{"formula": "MgO", "sg": "Fm-3m", "case": "Li on Mg's site next to N on O's site, charge -1, spin 1/2, about C4v symmetry, nucleus: Mg with 5 O at 2.08 to 2.15 Å and 1 N at 2.10 Å, 2.1 Å from the atom with the most spin, mean of 4 alike", "xc": "r2SCAN on HSE06 geometries", "remark": "the isotropic part lacks core polarization", "isotropic part of the ²⁵Mg hyperfine tensor [MHz]": 3.76, "anisotropic ²⁵Mg hyperfine coupling constant b (A∥ = a + 2b) [MHz]": -0.15}